DFT results

MS-PBEl gives the (11-20) facet of PdAu$_{2}$ intermetallic in R-3m (8.5 Å film) (remark: doubtful: it includes the strain energy of another functional's geometry) a surface energy of 1.25 J/m^2. DFT-PBEsol gives the (110) facet of TiPdSi (titanium palladium silicide) in Pnma (4.8 Å film) a surface energy of 2.22 J/m^2. EAM (force field) gives the (100) facet of Pd$_{3}$Au intermetallic in I4/mmm (3.9 Å film) a surface energy of 1.50 J/m^2. DFT-PBEsol predicts that the (11-20) surface of Ru2RhCoAl4 in R3m (10.4 Å film) has a surface energy of 2.52 J/m^2. SevenNet-l3i5 (machine-learned potential) gives the (11-20) facet of Zr$_{3}$C$_{2}$ (zirconium carbide) in R-3m (6.6 Å film) a surface energy of 2.11 J/m^2. SevenNet-l3i5 (machine-learned potential) predicts that the (010) facet of Ba$_{2}$CaMoO$_{6}$ (barium calcium molybdenum oxide) in C2/m (8.8 Å film) has a surface energy of 0.87 J/m^2. DFT-r2SCAN predicts that the (110) facet of Zr$_{3}$ZnN (zirconium zinc nitride) in Cmcm (6.4 Å film) has a surface energy of 2.11 J/m^2. DFT-HSE06 gives the (11-20) facet of TiTaNb$_{2}$C$_{3}$ (titanium tantalum niobium carbide) in R3m (6.2 Å film) (remark: doubtful: it includes the strain energy of another functional's geometry) a surface energy of 3.52 J/m^2. DFT-r2SCAN predicts that the (001) surface of RbCu2I3 in Pnma (16.6 Å film) has a surface energy of 0.16 J/m^2. r2SCAN+rVV10 predicts that the (11-20) facet of KZnP (potassium zinc phosphide) in P6$_{3}$/mmc (4.0 Å film) has a surface energy of 0.63 J/m^2. DFT-r2SCAN predicts that the (110) facet of MnPd$_{2}$Sn intermetallic in Fm-3m (4.5 Å film) has a surface energy of 1.08 J/m^2. SevenNet-l3i5 (machine-learned potential) predicts that the (100) surface of Co4Ni3 in Immm (3.6 Å film) has a surface energy of 2.49 J/m^2. MACE-MPA-0 (machine-learned potential) predicts that a δ-Al$_{3}$Pd$_{2}$(11-20) slab in P-3m1 (6.3 Å film) has a surface energy of 1.20 J/m^2. MS-PBEl gives the (110) facet of HfTiFeIr intermetallic in F-43m (4.4 Å film) (remark: doubtful: it includes the strain energy of another functional's geometry) a surface energy of 2.11 J/m^2. DFT-PBEsol predicts that the (11-20) facet of VCo$_{2}$Si$_{3}$ (vanadium cobalt silicide) in R3m (5.6 Å film) has a surface energy of 2.36 J/m^2. DFT-r2SCAN gives the (100) facet of HfTi$_{2}$N (hafnium titanium nitride) in Cmmm (11.4 Å film) a surface energy of 2.06 J/m^2. DFT-HSE06 gives a Zn$_{3}$Mg$_{3}$S$_{5}$Se(010) slab in Cm (5.9 Å film) a surface energy of 0.56 J/m^2. DFT-r2SCAN predicts that a Sc$_{6}$PAs$_{5}$(010) slab in C2/m (5.7 Å film) has a surface energy of 1.54 J/m^2. SOGGA gives the (11-20) surface of BaLaAu4 in P6/mmm (7.1 Å film) (remark: doubtful: it includes the strain energy of another functional's geometry) a surface energy of 0.95 J/m^2. HISS predicts that the (11-20) surface of Na2Ta2SeS3 in P3m1 (8.5 Å film) (remark: doubtful: it includes the strain energy of another functional's geometry) has a surface energy of 1.16 J/m^2. DFT-HSE06 predicts that the (11-20) surface of Zr4InC2S in P-6m2 (5.0 Å film) (remark: doubtful: it includes the strain energy of another functional's geometry) has a surface energy of 2.24 J/m^2. DFT-HSE06 gives the (001) facet of LaPtGe$_{2}$ (lanthanum platinum germanide) in Cmcm (4.4 Å film) (remark: doubtful: it includes the strain energy of another functional's geometry) a surface energy of 1.14 J/m^2. r2SCAN+D3(BJ)-ATM gives the (010) facet of HgTl$_{2}$SnI$_{4}$ (mercury thallium tin iodide) in C2/m (11.6 Å film) a surface energy of 0.24 J/m^2. DFT-r2SCAN gives the (110) facet of NaCaCoH$_{6}$ (sodium calcium cobalt hydride) in F-43m (7.3 Å film) a surface energy of 0.67 J/m^2.